Task: estimate the transition-state theory on r²SCAN+rVV10 result for HfCl4 adsorbed on a full inhibitor layer of HCOOH (bound by HCOOH → CHO2* + ½ H2; 6.7 per nm²) on clean (111) facet of Cu (lateral cell area 1.48 nm², under 10 Pa of gas) (remark: not checked against measurements; the inhibitors move aside, over an unknown barrier; with estimated vibrations).
Answer: log10 of the equilibrium fractional coverage by the intact molecule, ignoring reactions (250 °C) 0.0

Task: estimate the transition-state theory on r²SCAN+rVV10 result for tetrakis(dimethylamido)hafnium adsorbed on a full inhibitor layer of butanoic acid (bound by nPrCOOH → C4H7O* + O* + ½ H2; 4.0 per nm²), less one molecule per cell, on clean (110) facet of W (lateral cell area 1.48 nm², under 10 Pa of gas) (remark: not checked against measurements; with estimated vibrations).
Answer: log10 of the equilibrium fractional coverage by the intact molecule, ignoring reactions (250 °C) -4.2

Task: estimate the transition-state theory on optB88-vdW//r²SCAN+rVV10 result for tetrakis(dimethylamido)hafnium adsorbed on a full inhibitor layer of bis(dimethylamino)dimethylsilane (bound by SiMe2(NMe2)2 + H* → SiC4H12N* + C2H7N; 1.7 per nm²) on amorphous HfO2 with 6.7 OH per nm² (1.19 nm² cell, gas at 10 Pa) (remark: not checked against measurements; one patch of a glass that a learned potential made; with estimated vibrations).
Answer: log10 of the equilibrium fractional coverage by the intact molecule, ignoring reactions (250 °C) -4.9

Task: estimate the transition-state theory on optB88-vdW//r²SCAN+rVV10 result for MoO2Cl2 adsorbed on a full inhibitor layer of 1,3-diisopropylimidazol-2-ylidene (bound by IiPr + H* → C9H17N2*; 0.7 per nm²) on a-SiO2 (4.1 OH/nm²) (lateral cell area 1.45 nm², under 10 Pa of gas) (remark: not checked against measurements; one patch of a glass that a learned potential made; the slab has a lower form; with estimated vibrations).
Answer: log10 of the equilibrium fractional coverage by the intact molecule, ignoring reactions (400 °C) -2.9

Q: What does transition-state theory on rev-vdW-DF2//r²SCAN+rVV10 give for Mo(CO)6 adsorbed on a full inhibitor layer of butyl(dimethylamino)dimethylsilane (bound by SiMe2(nBu)(NMe2) → SiC8H20N* + ½ H2; 2.0 per nm²), less one molecule per cell, on bare Mo(110) (1.54 nm² cell, gas at 10 Pa) (remark: not checked against measurements; with estimated vibrations)?
A: The log10 of the equilibrium fractional coverage by the intact molecule, ignoring reactions (250 °C) is -11.8.

Task: estimate the transition-state theory on HSE06-D3(BJ)//r²SCAN+rVV10 result for (cyclopentadienyl)tris(dimethylamido)hafnium adsorbed on a full inhibitor layer of butanoic acid (bound by nPrCOOH + NH2* → C4H7O2* + NH3; 4.3 per nm²) on amorphous Si3N4 with 4.3 NH2 and 4.3 NH per nm² (1.16 nm² cell, gas at 10 Pa) (remark: not checked against measurements; one patch of a glass that a learned potential made; the slab has a lower form; with estimated vibrations).
Answer: log10 of the equilibrium fractional coverage by the intact molecule, ignoring reactions (250 °C) -7.9

Task: estimate the transition-state theory on rev-vdW-DF2//r²SCAN+rVV10 result for (benzene)(1,3-cyclohexadiene)ruthenium adsorbed on a full inhibitor layer of acetylacetone (enol) (bound by Hacac → C5H7O2* + ½ H2; 3.4 per nm²), less one molecule per cell, on clean TiN(100) (lateral cell area 1.78 nm², under 10 Pa of gas) (remark: not checked against measurements; its electronic state is in doubt; with estimated vibrations).
Answer: log10 of the equilibrium fractional coverage by the intact molecule, ignoring reactions (250 °C) -9.9

Task: estimate the transition-state theory on ωB97M-V//r²SCAN+rVV10 result for butylphosphonic acid adsorbed on a-Al2O3 (7.2 OH/nm²) (lateral cell area 1.11 nm², under 10 Pa of gas) (remark: not checked against measurements; one patch of a glass that a learned potential made; the slab has a lower form).
Answer: log10 of the equilibrium fractional coverage by the intact molecule, ignoring reactions (250 °C) 0.0

Q: What does transition-state theory on r²SCAN+rVV10 give for pyridine adsorbed on AlN(0001), with NH2 on three in four of the top Al atoms and NH3 on the rest (1.00 nm² cell, gas at 10 Pa) (remark: not checked against measurements; the polar slab has an unscreened field)?
A: The log10 of the equilibrium fractional coverage by the intact molecule, ignoring reactions (250 °C) is -7.4.

Task: estimate the transition-state theory on optB88-vdW//r²SCAN+rVV10 result for HfCl4 adsorbed on a full inhibitor layer of bis(dimethylamino)dimethylsilane (bound by SiMe2(NMe2)2 → SiC4H12N* + C2H6N*; 1.3 per nm²), less one molecule per cell, on bare C54 TiSi2(001) surface (lateral cell area 1.57 nm², under 10 Pa of gas) (remark: not checked against measurements; its electronic state is in doubt; the slab has a lower form; with estimated vibrations).
Answer: log10 of the equilibrium fractional coverage by the intact molecule, ignoring reactions (250 °C) 0.0

Task: estimate the transition-state theory on r²SCAN+rVV10 result for Hf(NO3)4 adsorbed on a full inhibitor layer of (dimethylamino)trimethylsilane (bound by SiMe3(NMe2) → SiC5H14N* + ½ H2; 1.9 per nm²) on clean (0001) facet of Ru (lateral cell area 1.57 nm², under 10 Pa of gas) (remark: not checked against measurements; it binds more strongly between the inhibitors; the adsorbed precursor is ionized, so this holds only at about one per cell; with estimated vibrations).
Answer: log10 of the equilibrium fractional coverage by the intact molecule, ignoring reactions (250 °C) -9.2

Q: What does transition-state theory on r²SCAN+rVV10 give for H2 adsorbed on a-TiO2 surface terminated by OH (4.1 nm⁻²), with Ru(PhEt)(Et-chd) anchored through Ru to the O of a surface O-H group whose H has moved to the Et-chd ligand (lateral cell area 1.46 nm², under 10 Pa of gas) (remark: not checked against measurements; one patch of a glass that a learned potential made; the precursor's own reaction is doubtful)?
A: The log10 of the equilibrium fractional coverage by the intact molecule, ignoring reactions (250 °C) is -7.4.

Task: estimate the transition-state theory on optB88-vdW//r²SCAN+rVV10 result for bis(ethylcyclopentadienyl)ruthenium adsorbed on Cu2O(100) with 5.6 bridging OH per nm² (a model of copper's native oxide) (1.43 nm² cell, gas at 10 Pa) (remark: not checked against measurements).
Answer: log10 of the equilibrium fractional coverage by the intact molecule, ignoring reactions (250 °C) -3.3